Computed values

compound & space group & system & theory & remark & result \\
\hline
ordered AlSb$_{0.125}$As$_{0.875}$ & F-43m, no. 216 & Ni$_{\mathrm{Al}}$, an ordered alloy, on the 16e site with 3 As + 1 Sb neighbours at a mean 2.49 Å & r2SCAN with HSE06 band edges & such peaks were too low in GaN; this method missed its lab check on levels & emission peak energy for radiative electron capture in charge state 0 0.75 eV \\
GaF$_{3}$(01-12) surface at its five-coordinated site & - & ligand transfer F* + B(CH3)3 → CH3* + BF(CH3)2, which hands CH3 to a top Ga atom (originally bonded to 5 F), 2.01 nm² cell & r2SCAN+rVV10 & - & Bader charge of the reacting Ga at the TS 2.06 e; Bader charge of the reacting F at the TS -0.78 e; Bader charge of the reacting B at the TS 2.05 e; Bader charge of the reacting C at the TS -0.73 e \\
bare GaN(10-10) & - & ordered monolayer of the carboxylic acid C11H5F17O2 (R-COOH → RCOO* + H*, R = 1H,1H,2H,2H-perfluorodecyl, H* on a surface anion), 3.04 molecules per nm², 1 per cell & r2SCAN+rVV10 on rev-vdW-DF2 geometries & not checked against measurements & monolayer formation energy per molecule from the uncoated substrate and the vapor (negative values favorable) -4.67 eV \\
amorphous gallium zinc oxide with an atomic Ga:Zn ratio of 2:1 & - & Ga atom (bonded to 4 O; 3.74 Å from the defect) at an O vacancy with one H 2.5 Å away (charge -1; as H on metal; the missing O was bonded to 2 Ga and 2 Zn; the metals nearest to the vacant site are Zn at 1.6 Å, Ga at 2.1 Å, Ga at 2.2 Å, Zn at 2.4 Å and Ga at 3.6 Å) & r2SCAN & not checked against measurements; a learned potential made the glass; metals trap two of the electrons; without the cell's charged background, about 0.2 eV higher per unit of positive charge; with the core hole its sign may differ & initial-state contribution to the Ga 1s binding energy shift from the average over Ga atoms in the defect-free film -0.15 eV; initial-state Ga 1s core-level shift (CLS) from the same atom's binding energy in the pristine structure 0.00 eV \\
amorphous indium zinc oxide with an atomic In:Zn ratio of 5:1 & - & O atom (neighbours In at 2.05 Å (which has 5 O), In at 2.16 Å (5 O), Zn at 2.16 Å (5 O), Zn at 2.30 Å (4 O); 2.85 Å from the defect) at an O vacancy holding one H (charge +1; as H on metal; the missing O was bonded to 2 In and 1 Zn; nearest metals Zn at 1.9 Å, In at 2.2 Å, In at 2.5 Å, Zn at 3.2 Å and In at 3.2 Å) & r2SCAN ΔSCF & not checked against measurements; a learned potential made the glass; without the cell's charged background, about 0.2 eV higher per unit of positive charge & O 1s core-level binding energy shift relative to the O average in the defect-free film -0.09 eV \\
amorphous indium gallium oxide with an atomic In:Ga ratio of 1:5 & - & O atom (bonded to 1 In and 3 Ga; to 3 Ga without the defect; 2.57 Å from the defect) at interstitial H (charge -1; as H on metal; nearest metals Ga at 1.7 Å, Ga at 1.8 Å, Ga at 2.7 Å, Ga at 3.2 Å and Ga at 3.2 Å) & r2SCAN & such values missed their lab check; a learned potential made the glass; usually not the lowest form at this charge & ¹⁷O quadrupole coupling constant (C_Q) 1.91 MHz; electric-field-gradient (EFG) asymmetry η 0.76 \\
bare Mo(110) & - & band of the bend of CH bonded to two C and N (the higher in wavenumber of 2 such; 2 modes per cell) at the reacting site after the step SiH3(NiPr2) → SiH3* + NiPr2*, 1.1 nm² cell & r2SCAN+rVV10 & such values missed their lab check in r2SCAN+rVV10; the product may have lower forms & intensity-weighted average harmonic wavenumber 1333 cm-1 \\
4H-SiC & - & N$_{\mathrm{C}}$–O$_{\mathrm{C}}$, on the hexagonal site of C and the quasi-cubic site of C, net spin 1 μB at charge 0 and 0 μB at charge -1, in a metastable form at charge 0 & r2SCAN & one charge is never the lowest (negative U); it has rearranged away from the named sites & generalized coordinate change ΔQ, charge states 0/-1 4.40 amu^½ Å; largest shift in atomic position between the relaxed 0 and -1 charge states 0.89 Å \\
amorphous indium gallium oxide with an atomic In:Ga ratio of 2:1 & - & O atom (bonded to 4 In; 3.49 Å from the defect) at interstitial H (charge +1; as a hydroxyl; nearest metals In at 2.6 Å, In at 2.6 Å, In at 2.8 Å, Ga at 2.8 Å and Ga at 3.0 Å) & HSE06 on r2SCAN geometries & such values missed their lab check; a learned potential made the glass; the sign means little, as η is near 1 & ¹⁷O quadrupole coupling constant (C_Q) -2.06 MHz \\
cubic La2O3 & Ia-3 & N on O's site & r2SCAN & this charge state isn't settled & nearest-neighbour distance d$_{NN}$ of N (neighbour: O), charge +5 1.27 Å; off-centre displacement of the N atom at charge +5 2.44 Å; nearest-neighbour distance d$_{NN}$ of N (neighbour: O), charge +4 1.36 Å; off-centre displacement of the N atom at charge +4 2.38 Å; nearest-neighbour distance d$_{NN}$ of N (neighbour: O), charge +2 1.36 Å; off-centre displacement of the N atom at charge +2 1.91 Å \\
bare wurtzite ZnO(10-10) & - & ordered monolayer of the phosphonic acid C6H6F9O3P (R-PO(OH)2 → RPO3H* + H*, R = 1H,1H,2H,2H-perfluorohexyl, H* on a surface anion) & rev-vdW-DF2 & not checked against measurements; a small difference, which magnifies errors & grafting energy per additional molecule between grafting densities of 1.99 and 2.39 nm⁻² (negative = favourable) -3.8 eV; grafting energy per additional molecule between grafting densities of 2.39 and 2.98 nm⁻² (negative = favourable) -4.0 eV \\
amorphous oxide with a metal composition of In:Ga:Zn = 10:1:1 & - & O atom (neighbours In at 2.14 Å (which has 5 O), In at 2.15 Å (5 O), In at 2.17 Å (7 O), In at 2.18 Å (6 O)), defect-free, quenched sample 6, rearranged to a lower form, 1 eV broadening, energy scale calibrated to ZnO's measured peak & r2SCAN with a full core hole & such values missed their lab check; a learned potential made the glass & rising-edge energy at 0.25 Mb in the O K-edge absorption spectrum 531.94 eV; E$_{centroid}$ (O K-edge XAS, 528–548 eV) 538.38 eV; energy of the 1st of 2 peaks in the oxygen K-edge X-ray absorption spectrum 533.7 eV; energy of the 2nd of 2 peaks in the O K-edge XANES 537.6 eV \\